DFT results

We ran TM on HfMoB4 [P6/mmm] and found that its atomic volume is 9 A^3/atom.